Computed values

* wurtzite AlN(11-20) surface (P6_3mc, #186), slab thickness = 9.4 Å: HSE06@PBE electron affinity 2.54 eV; vs experimental value: AlN (wurtzite, P63mc): electron affinity = 1.9 eV (298 K)
* ThTi2O6(010) surface (C2/m, #12), slab thickness = 7.6 Å: GGA-PBEsol electron affinity 3.33 eV
* BiSbSeTe2 (C2/m, #12), sheet, number of layers: 2: PBEsol+D3(BJ) electron affinity 4.35 eV
* Al6P2As3Sb(010) surface (Cm, #8), slab thickness = 18.2 Å: GGA-PBEsol electron affinity 3.85 eV
* BaFe2P2O8(100) surface (P-1, #2), slab thickness = 12.1 Å: r²SCAN electron affinity 4.09 eV
* SnSb2Se2Te2 (R3m), sheet, 1 layer: HSE (remark: doubtful) electron affinity 4.65 eV
* PbZnSe2 (R3m), sheet, 1 layer: PBE+D3(BJ) electron affinity 4.56 eV
* SbScSeTe2 (R3m, #160), sheet, thickness 1 layer: PBE+D3(BJ) (remark: doubtful) electron affinity 3.40 eV
* SnPtS2Se2 (P2/m, #10), sheet, thickness 1 layer: HSE06@PBE electron affinity 4.54 eV
* SnSSe (P3m1, #156), sheet, number of layers: 3: r²SCAN (remark: doubtful) electron affinity 5.56 eV
* BiSbSe3 (R3m, #160), sheet, number of layers: 3: PBE+D3(BJ) (remark: doubtful) electron affinity 5.08 eV
* A-type Y2O3(0001) surface (P-3m1, #164), slab thickness = 17.7 Å: HSE06@PBE electron affinity 1.71 eV; vs experimental value: Y2O3 (Ia-3): electron affinity = 1.84 eV
* ordered Hf0.4Zr0.6S2, Se_S defect (site 2 of 5) in a sheet, sublattice concentration 1/20: r²SCAN electron affinity 5.20 eV
* SnSb2Te4, sheet, +1% in-plane biaxial strain: HSE electron affinity 4.31 eV
* rhombohedral Bi2Se3, sheet, number of layers: 2: PBE+D3(BJ) electron affinity 5.10 eV
* AlB5N6 (Cm, #8), sheet, thickness 1 layer: rev-vdW-DF2 (remark: doubtful) electron affinity 2.53 eV
* H2MnO2, sheet: LDA electron affinity 0.35 eV
* PbSnO2(11-20) surface (R3m, #160), slab thickness = 3.8 Å: HSE06@PBE electron affinity 2.25 eV
* ordered In0.25Ga0.5Al0.25P(010) surface (Cm, #8), slab thickness = 4.0 Å: GGA-PBE electron affinity 3.67 eV
* Sr2HfTiO6 (I4/m), (100) surface, 11.3 Å film: GGA-PBE electron affinity 3.14 eV
* ilmenite-type MgGeO3(11-20) surface, slab thickness = 7.4 Å: GGA-PBE electron affinity 4.19 eV
* Mo3SSe3Te2 (Cm, #8), sheet, number of layers: 2: HSE06@PBE (remark: doubtful) electron affinity 3.65 eV
* ordered In0.8Al0.2P0.8As0.2(11-20) surface (R3m, #160), slab thickness = 4.1 Å: GGA-PBEsol electron affinity 3.70 eV
* Ge2SbAlSe5 (P3m1, #156), sheet, thickness 1 layer: rev-vdW-DF2 (remark: doubtful) electron affinity 5.11 eV